Simulation summary

* Sn2Ru2LaCa (No. 99): DFT-PBEsol phonon-limited resistivity at 300 K 69.9 μΩ cm
* TaNbMo6 (P4/mmm), +2% biaxial strain in the (100) plane: hybrid DFT (HSE06) lowest optical phonon at the zone centre (negative if imaginary) 115.8 cm⁻¹